Simulation summary

[r2SCAN+rVV10] wurtzite Al0.67Sc0.33N(0001) thin-film capacitor with its top and bottom Pt(111) electrodes shorted together, 8 cation planes thick, ordered alloy with zigzag chains of the rarer cation, fcc Pt strained to fit the film, abrupt single-domain model, with Mg in place of all the outermost cations at its top interface, polarized away from the top interface, planes counted from the interface that the polarization points away from (remark: not checked against measurements): mean cation Bader charge q_Bader in cation plane 7 = 2.24 e, mean cation Bader charge q_Bader in cation plane 8 = 2.20 e
[ωB97M-V//r2SCAN+rVV10] Si(100)-2×1:Cl, with a single Cl on every dimer atom, reaction Ge2H6 → GeH2(GeH3)* + H* (opening one of the surface's Si-Si bonds), 1.18 nm² surface unit cell (remark: not checked against measurements): reaction energy from the separated reactants to the adsorbed products = 0.35 eV
[scalar-relativistic r2SCAN] an isolated pair of neutral Cl and Ar atoms, lowest electronic state found, classical scattering by the repulsive part of the potential, by centre-of-mass energy (remark: not checked against measurements): transport cross section at 100 eV = 3.44 Å², transport cross section at 300 eV = 1.98 Å², transport cross section at 1000 eV = 0.860 Å², transport cross section at 3000 eV = 0.370 Å²
[PBEsol on r2SCAN geometries] SiC (F-43m, #216), slip by 1/2[1-10] on the (111) plane, shuffle set, 3% compressive strain normal to the slip plane, including work against the constant normal stress (remark: not checked against measurements): unstable stacking fault energy γ_usf with relaxation only normal to the slip plane = 3835 mJ/m²
[r2SCAN on HSE06 geometries] alpha-Al2O3 (R-3c), Mg on Al's site, charge 0, spin 1/2, about C1 symmetry, nucleus: Al with 6 O at 1.83 to 1.98 Å, 1.87 Å from the atom with the most spin (remark: the isotropic part lacks core polarization): ²⁷Al Fermi contact coupling A_iso = -20.8 MHz, b(²⁷Al) = (A∥ − A_iso)/2 = 0.60 MHz
[HSE06//r2SCAN+rVV10] restructured amorphous SiO2 bearing OH groups, of which 4.1 per nm² have been replaced with chlorine, reaction OH(surface) + HCl(g) → Cl(surface) + H2O(g), surface unit cell of 1.45 nm² (remark: not checked against measurements; a rebuilt layer, which a real surface needn't reach; one patch of a glass that a learned potential made): mean reaction energy between zero coverage and this coverage = 0.23 eV, coverage-averaged reaction energy, 2.8 nm⁻² → this coverage = 0.29 eV
[HSE] Re3B (Cmcm, #63) (remark: not checked against measurements; the lattice has imaginary phonons at 295 K in one or more functionals): total Fermi surface area, summed over both spins = 32.3 Å⁻², Fermi velocity averaged over the Fermi surface = 5.95 ×10⁵ m/s, N(EF) = 0.478 states/(eV atom)
[harmonic transition-state theory on RPBE//rev-vdW-DF2] the reaction Mo(CO)3* → Mo(CO)2* + CO* on Si-terminated tetragonal MoSi2(112): log10 k_fwd (s⁻¹) at 200 °C = 4.0, log10 k_fwd (s⁻¹) at 300 °C = 5.5, log10 k_fwd (s⁻¹) at 400 °C = 6.6, log₁₀(k_−1/s⁻¹), reverse step, per site with θ = 1 for each reacting adsorbate, T = 300 °C = 9.8
[r2SCAN-D4//ωB97X-D3(BJ)] the gas-phase ion-pair formation e⁻ + Ni(CO)(PH3) → Ni(PH3)⁻ + CO⁺ + e⁻ (remark: not checked against measurements; the double hybrid and the other functionals disagree): 0 K thermochemical limit for the reaction = 16.21 eV
[r2SCAN with HSE06 band edges] alpha-Si3N4, Ta at an interstitial site (Ta_i), growth conditions chosen to minimise the dopant's formation energy, Ta chemical potential -0.8 eV referenced to the element (remark: a lower state may be missing; an unsure finite-size correction; not checked against measurements): formation energy at the VBM for charge state +4 = -1.64 eV, formation energy at the VBM for charge state +3 = -1.61 eV, formation energy at the VBM for charge state -4 = 30.36 eV, formation energy at the VBM for charge state -5 = 35.94 eV
[r²SCAN] hafnon (HfSiO4), Cl at an interstitial site (Cl_i) (remark: the guest may have taken a host atom's site; this charge state isn't settled): nearest-neighbour distance dNN of Cl (neighbour: Hf), charge -3 = 2.39 Å
[GGA-PBEsol] Zn/Ti co-doped rocksalt AlN with 12.5% Zn and 12.5% Ti on the cation sites, no applied stress, one SQS realization with cell contents Al36Zn6Ti6N48 (remark: the same calculation in r2SCAN+rVV10 missed its lab check): energy relative to the wurtzite phase = 169.2 meV per formula unit